Sc4Sb2AsTe (space group P2/m, No. 10) was studied in HSE06, where its electronic density of states near the Fermi level (within about 0.4 eV) equals 0.267 states/eV per atom. Within r²SCAN, Mg4LaY (space group F-43m) is found to have an electronic density of states near the Fermi level (within about 0.4 eV) of 0.927 states/eV per atom. Na_Cu in Cu2GeS3 (space group Imm2, No. 44) (25% Na substitution) was studied in PBEsol, where its electronic density of states near the Fermi level (within about 0.4 eV) equals 0.137 states/eV per atom. HfSiSe4 (space group I41/a) was studied in WC, where its electronic density of states near the Fermi level (within about 0.4 eV) equals 0.156 states/eV per atom. Within r²SCAN, neutral In_Pt (site 3 of 3) in Pt8In2P (space group P4/mmm, No. 123) (33 atoms/cell) is found to have an electronic density of states near the Fermi level (within about 0.4 eV) of 0.285 states/eV per atom. Within N12, Pd_Ru in Ru2B3 (space group P63/mmc, No. 194) (3.57% Pd substitution) is found to have an electronic density of states near the Fermi level (within about 0.4 eV) of 0.241 states/eV per atom. RhPtNi2Ge2 (space group P4mm, No. 99) was studied in HSE06, where its electronic density of states near the Fermi level (within about 0.4 eV) equals 0.309 states/eV per atom. Within PBEsol, S_N (site 1 of 3) in Zr7C2N5 (space group P-1, No. 2) (substituted fraction x = 1/10) is found to have an electronic density of states near the Fermi level (within about 0.4 eV) of 0.302 states/eV per atom. Within r²SCAN+SOC, W_Sc in Sc3RuAl3Sn2 (space group P-62m, No. 189) (substituted fraction x = 1/9) is found to have an electronic density of states near the Fermi level (within about 0.4 eV) of 0.305 states/eV per atom. FeAl3Si2 (space group I4cm, No. 108) was studied in MS1, where its electronic density of states near the Fermi level (within about 0.4 eV) equals 0.233 states/eV per atom. Cu9AlIn2 (space group Immm) was studied in PBEsol, where its electronic density of states near the Fermi level (within about 0.4 eV) equals 0.265 states/eV per atom and its formation energy referenced to the Fm-3m phases of Cu3Al and Cu3In equals -1.581 meV per atom. Within WC, Pd_Fe in awaruite (Ni3Fe) (substituted fraction x = 1/8) is found to have an electronic density of states near the Fermi level (within about 0.4 eV) of 0.903 states/eV per atom, a near-E_F spin polarization of -56.77 %, a total spin moment per cell of 35.37 μB and a largest local spin magnetic moment μ_spin of 2.906 μB. Within HSE03, Al_Ga in La2Ga2Sn (space group P4/mbm, No. 127) (substituted fraction x = 1/12) is found to have an electronic density of states near the Fermi level (within about 0.4 eV) of 0.467 states/eV per atom. Within HSE12s, Re substituting for Ge in FeGe2 (space group I4/mcm) (1 in 16) is found to have an electronic density of states near the Fermi level (within about 0.4 eV) of 0.313 states/eV per atom, a near-E_F spin polarization of -3.61 %, a total spin moment per cell of 19.76 μB and a largest local spin magnetic moment μ_spin of 2.900 μB. Within WC, neutral V_P in BiP (space group P2/m, No. 10) (32 atoms/cell) is found to have an electronic density of states near the Fermi level (within about 0.4 eV) of 0.265 states/eV per atom. Within HSE06, Li_Ru in Ru2Al3 (space group I4/mmm, No. 139) (5.56% Li substitution) is found to have an electronic density of states near the Fermi level (within about 0.4 eV) of 0.193 states/eV per atom. Within optB88-vdW, neutral Mg_i in SrMgAl3 (space group I-4m2, No. 119) (45 atoms/cell) is found to have an electronic density of states near the Fermi level (within about 0.4 eV) of 0.317 states/eV per atom. Within PBEsol, Mg8Ag8Zn15Ga (space group I-4m2, No. 119) is found to have an electronic density of states near the Fermi level (within about 0.4 eV) of 0.274 states/eV per atom. W_Mo (6-fold site) in Mo3C2Si (space group P63/mmc, No. 194) (substituted fraction x = 1/24) was studied in r²SCAN (remark: doubtful: the cells may differ in a second way, such as a distortion that only some of them made, so their differences needn't come from the stated change), where its electronic density of states near the Fermi level (within about 0.4 eV) equals 0.625 states/eV per atom. Ba_Sr (site 1 of 3) in Sr7Au3 (space group P63mc, No. 186) (3.57% Ba substitution) was studied in HSE06, where its electronic density of states near the Fermi level (within about 0.4 eV) equals 0.661 states/eV per atom. SnSi7 (space group P21/m, No. 11) was studied in HSE06, where its electronic density of states near the Fermi level (within about 0.4 eV) equals 0.090 states/eV per atom. Within LDA, ZrV2SnSe8 (space group C2, No. 5) is found to have an electronic density of states near the Fermi level (within about 0.4 eV) of 0.609 states/eV per atom, a near-E_F spin polarization of 37.47 % and a largest local spin magnetic moment μ_spin of 0.936 μB. Neutral Mg_Au (site 1 of 2) in MgNiAu6 (space group P4/mmm, No. 123) (32 atoms/cell) was studied in HSE06, where its electronic density of states near the Fermi level (within about 0.4 eV) equals 0.296 states/eV per atom. Neutral V_Sc (12-fold site) in Sc4ZrCu (space group P4/mmm, No. 123) (24 atoms/cell) was studied in PBEsol, where its electronic density of states near the Fermi level (within about 0.4 eV) equals 1.369 states/eV per atom. Within optPBE-vdW, HfZrCN (space group P3m1) is found to have an electronic density of states near the Fermi level (within about 0.4 eV) of 0.256 states/eV per atom. Within PBEsol, Fe_V (site 2 of 2) in V2Ir3Pt3 (space group P-6m2, No. 187) (substituted fraction x = 1/6) is found to have an electronic density of states near the Fermi level (within about 0.4 eV) of 0.846 states/eV per atom, a near-E_F spin polarization of 0.62 %, a total spin moment per cell of 4.213 μB and a largest local spin magnetic moment μ_spin of 3.011 μB. Within BEEF-vdW, Mn_Mo (next to 4 Mo and 4 Nb) in Nb2WMo4 (space group R3m, No. 160) (substituted fraction x = 1/16) is found to have an electronic density of states near the Fermi level (within about 0.4 eV) of 0.557 states/eV per atom. Within r²SCAN, Mg_Ti (site 2 of 4) in Ti5NbC3 (space group C2/m, No. 12) (substituted fraction x = 1/20) is found to have an electronic density of states near the Fermi level (within about 0.4 eV) of 0.588 states/eV per atom. Within PBEsol, Pd_Au in ZrAuCu (space group P-6m2, No. 187) (11.1% Pd substitution) is found to have an electronic density of states near the Fermi level (within about 0.4 eV) of 0.646 states/eV per atom. Within v2-sregTM, neutral Al_Si in LaAl3Si (space group I4mm, No. 107) (25 atoms/cell) is found to have an electronic density of states near the Fermi level (within about 0.4 eV) of 0.444 states/eV per atom. Neutral Mg_i in MgAu8Al2 (space group P-1, No. 2) (33 atoms/cell) was studied in HSE06, where its electronic density of states near the Fermi level (within about 0.4 eV) equals 0.194 states/eV per atom. Hf2WCr3 (space group R-3m, No. 166) was studied in PBEsol, where its electronic density of states near the Fermi level (within about 0.4 eV) equals 0.671 states/eV per atom.